Computed values

NdPdGe₂ (Cmcm, #63)
functional: DFT-r2SCAN
resistivity × MFP, worst axis: 29.9 ×10⁻¹⁶ Ω m²

Mg₂CdZn₂S₅ (I4̄m2, #119)
functional: DFT-r2SCAN
bulk modulus B0: 67 GPa

ordered Ba₀.₈Sr₀.₂Au (P4/mmm, #123)
functional: DFT-r2SCAN
width of the hyperbolic frequency range: 0.00 eV
avg. Im ε_inter for λ from 800 to 2500 nm: 7.0

Ca5YSe6 (C2/m)
functional: r²SCAN+rVV10
density of states at the Fermi energy: 0.21 per eV per atom

Cs₂TaCl₄F₂ (C2/m, #12)
functional: DFT-HSE06
calculated energy gap: 2.47 eV

MgCl₂·10H₂O (C2/m, #12)
functional: r²SCAN+rVV10 shifted to the HSE06 gap
n(589 nm) for E ⊥ bc: 1.53
refractive index for 589 nm light polarised parallel to the c-axis: 1.54
RI at 589 nm (along b): 1.56

CaLaMgAg (P4mm)
functional: DFT-r2SCAN
bulk modulus B0: 36 GPa

RbAgSe₄ (P2₁2₁2₁, #19)
functional: r²SCAN+rVV10
bulk modulus B0: 20 GPa